vdW-DF3-opt1 run on monoclinic Zn₂HgBiI₃ [Pm] (remark: doubtful: it includes the strain energy of another functional's geometry) finished: mixing enthalpy with respect to Pm Hg₃BiI₃ and Pm Zn₃BiI₃ = 1.816 meV per atom